Simulation summary

DFT-HSE06 predicts that a Nb_{Si} center in alpha-quartz silica (charge -1, spin 1, about C2 symmetry, nucleus: O with 2 Si at 1.61 to 1.62 Å, 3.53 Å from the atom with the most spin, mean of 2 alike) has a principal ¹⁷O hyperfine value (smallest in size) of -0.32 MHz, a principal ¹⁷O hyperfine value (middle in size) of -0.33 MHz, a principal ¹⁷O hyperfine value (largest in size) of -1.04 MHz and a core-polarization part of the isotropic ¹⁷O hyperfine coupling of 0.02 MHz. DFT-HSE06 gives the (Al_{Hf}–Hᵢ) defect complex in baddeleyite-type hafnium oxide (charge -1, spin 1/2, about C1 symmetry, nucleus: O with 4 Hf at 2.13 to 2.24 Å, 3.87 Å from the atom with the most spin) (remark: this charge is never the stable one) a principal ¹⁷O hyperfine value (smallest in size) of 1.36 MHz, a principal ¹⁷O hyperfine value (middle in size) of 1.80 MHz, a principal ¹⁷O hyperfine value (largest in size) of -9.39 MHz and a core-polarization part of the isotropic ¹⁷O hyperfine coupling of 2.19 MHz. DFT-HSE06 gives Cl on O's site next to a vacancy of O in α-Al2O3 (space group R-3c) (charge 0, spin 1/2, about C1 symmetry, nucleus: O with 4 Al at 1.85 to 2.05 Å, 2.95 Å from the atom with the most spin) a principal ¹⁷O hyperfine value (smallest in size) of -33.4 MHz, a principal ¹⁷O hyperfine value (middle in size) of -33.5 MHz, a principal ¹⁷O hyperfine value (largest in size) of -49.4 MHz and a core-polarization part of the isotropic ¹⁷O hyperfine coupling of 3.62 MHz.